Calculated properties

[r2SCAN] GdHgSn2 (P4/mmm): largest atomic magnetic moment = 7.20 μB, volume magnetization μ0M = 0.00 T, abs((N_↑ − N_↓)/(N_↑ + N_↓)) at EF = 0.00 %, energy of the lowest non-ferromagnetic order relative to the ferromagnetic state = -39 meV per magnetic atom
[r2SCAN] LiMgPdSb (F-43m): density ρ = 6.09 g/cc, signed distance to the hull of all other phases (positive above) = 204 meV atom⁻¹, energy of cohesion = 2.98 eV atom⁻¹, density of states at the Fermi level = 0.08 per eV per atom
[r2SCAN+rVV10] Zn2OS (I-42d): average volume per atom = 15.1 Å^3/atom
[r2SCAN] Cu4TiTe4 (I-42m), neutral vacant copper site (Va_Cu): M_tot(with vacancy) − M_tot(pristine) = 0.00 μB